First-principles data

single Rh adatom at a close-packed step of W(110) | r2SCAN+rVV10 (remark: the slab's magnetism may be an artefact) | closest W contact distance at the base of the step: 2.47 Å | net Bader charge at the bottom of the step: -0.70 e | size of the Hirshfeld local spin moment at the step foot: 0.01 Bohr magnetons